Simulation summary

Formula; Symmetry; System; Functional; Longest distance from Te to its first shell of neighbours [Å]; Strain normal to the (001) plane [%]
W2TiS5Te; Cm, No. 8; (001) plane strained biaxially by -0.5%; HSE06+D3; 2.787; 0.396